BaRh2GeAs (I4mm); r²SCAN+SOC; atomic volume: 21.6 Å3/atom
Ti2WC2Si (P-6m2); hybrid DFT (HSE06); atomic volume: 11.7 Å3/atom
TiIn3 (I4/mmm); hybrid DFT (HSE06); atomic volume: 21.0 Å3/atom
Ca4N4SeS (C2); hybrid DFT (HSE06); atomic volume: 18.8 Å3/atom